crystal & system & theory & remark & result \\
\hline
Cp adsorbed on Ni-terminated δ-Ni2Si(100) (axes b < a < c) precovered with 15.3 Si per nm² & 1.05 nm² of surface per periodic cell & rev-vdW-DF2 & - & shortest C–Si bond length between adsorbate and surface 1.94 Å; maximum C-C bond length within the adsorbate 1.58 Å \\
CdF2 (111) surface & ligand transfer F* + SiHCl(CH3)2 → Cl* + SiHF(CH3)2, which hands Cl to a top Cd atom (originally bonded to 7 F), simulation cell with a 1.50 nm² cross-section parallel to the surface & RPBE//r²SCAN+rVV10 & r2SCAN+rVV10 missed its lab check on barriers; a more strongly bound state lies off this path & max_(i<j) (Ej − Ei) along the reaction path, including desorption 0.93 eV \\